Computed values

Q: What does r2SCAN+rVV10 give for lanthanum and fluorine co-doped monoclinic ZrO₂ (P21/c) with cation-site and anion-site dopant fractions of 3.12% and 1.56% respectively (σ = 0, single SQS configuration, Zr₃₁LaO₆₃F) (remark: not checked against measurements)?
A: The average high-frequency dielectric constant ε∞ is 4.85.